First-principles data

crystal; space group; functional; remark; result
NaLiLaScTe4; P2/m; DFT (PBEsol); -; "hole mass (harmonic mean over directions) 0.368 m_e; shear modulus (Hill average) 19.55 GPa; Young's modulus (Hill average) 49.15 GPa; highest zone-centre vibration of the computed cell 232.8 cm⁻¹; energy of mixing from Li2LaScTe4 and Na2LaScTe4 in the P2/m structure -9.193 meV/atom; Poisson's ratio (Hill average) 0.257"
Mg2SnS3O; Cm; DFT (PBEsol); -; "hole mass (harmonic mean over directions) 0.464 m_e; shear modulus (Hill average) 14.55 GPa; Young's modulus (Hill average) 39.12 GPa; Poisson's ratio (Hill average) 0.344; longitudinal speed of sound in a polycrystal 4.437 km/s"
Ag2CaSnSe4; I-42m; r2SCAN+rVV10; doubtful; hole mass (harmonic mean over directions) 0.637 m_e
ordered AgIn0.5Ga0.5O2; Pmma; DFT (PBEsol); -; "hole mass (harmonic mean over directions) 0.816 m_e; shear modulus (Hill average) 38.92 GPa; Young's modulus (Hill average) 106.6 GPa; Poisson's ratio (Hill average) 0.369; longitudinal speed of sound in a polycrystal 5.082 km/s"
Ga2AlP2N; Imm2; r2SCAN meta-GGA; -; hole mass (harmonic mean over directions) 0.442 m_e
MgZnSi2As4; Pc; DFT-LDA; -; "hole mass (harmonic mean over directions) 0.228 m_e; energy of mixing from MgSiAs2 and ZnSiAs2 in the Pna21 structure 9.811 meV/atom"
LiAg2NbSe4; P-42m; optB88-vdW; -; hole mass (harmonic mean over directions) 0.767 m_e
SrZrO2S; P4mm; DFT (PBEsol); -; "hole mass (harmonic mean over directions) 0.997 m_e; shear modulus (Hill average) 40.06 GPa; Young's modulus (Hill average) 105.1 GPa; elastic constant C11 198.0 GPa; elastic constant C12 67.00 GPa"
TiAsPO6F2; P3m1; r2SCAN+D3(BJ); doubtful; hole mass (harmonic mean over directions) 2.009 m_e
RbBe4As3; P4/mmm; GAM; doubtful: the gap is so narrow that the bands may be inverted; hole mass (harmonic mean over directions) 0.191 m_e
ordered Mg0.75Hg0.25O; C2/m; DFT-LDA; -; hole mass (harmonic mean over directions) 1.227 m_e
KNbS2; P-6m2; DFT (PBEsol); -; "hole mass (harmonic mean over directions) 0.491 m_e; shear modulus (Hill average) 49.39 GPa; Young's modulus (Hill average) 122.4 GPa; elastic constant C11 147.9 GPa; elastic constant C12 51.27 GPa"
Ga2AlN2P; Imm2; r2SCAN+D4; -; hole mass (harmonic mean over directions) 0.437 m_e
ordered AlP0.2As0.4Sb0.4; R3m; DFT (PBEsol); -; "hole mass (harmonic mean over directions) 0.232 m_e; shear modulus (Hill average) 35.08 GPa; Young's modulus (Hill average) 89.15 GPa; elastic constant C11 117.0 GPa; elastic constant C12 40.37 GPa"
SnZnS2; C2; r2SCAN meta-GGA; -; hole mass (harmonic mean over directions) 0.592 m_e
BaHfAs2O8; C2/m; TASK; doubtful; hole mass (harmonic mean over directions) 3.820 m_e
ordered In0.4Ga0.2Al0.4Sb; R3m; r2SCAN meta-GGA; doubtful: the gap is so narrow that the bands may be inverted; hole mass (harmonic mean over directions) 0.090 m_e
Na3PSe3S; R3m; PBEsol+SOC; -; hole mass (harmonic mean over directions) 0.752 m_e
HfSn2GeO8; Imm2; LAK; -; hole mass (harmonic mean over directions) 1.586 m_e
B4P2AsSb; Pmm2; DFT (PBEsol); -; "hole mass (harmonic mean over directions) 0.264 m_e; shear modulus (Hill average) 126.1 GPa; Young's modulus (Hill average) 292.2 GPa; Poisson's ratio (Hill average) 0.158; Vickers hardness (empirical estimate) 19.05 GPa"
ordered Mg0.4Zn0.6Se; R3m; rMGGAC; -; hole mass (harmonic mean over directions) 0.529 m_e
NaCa2InCl6; R3; DFT (PBEsol); -; "hole mass (harmonic mean over directions) 2.974 m_e; shear modulus (Hill average) 9.05 GPa; Young's modulus (Hill average) 24.35 GPa; elastic constant C11 40.04 GPa; elastic constant C12 23.66 GPa"
Bi3AsSe6; R3m; r2SCAN+D3(BJ); -; hole mass (harmonic mean over directions) 0.308 m_e
K2AuF; R-3m; r2SCAN-L; -; hole mass (harmonic mean over directions) 1.739 m_e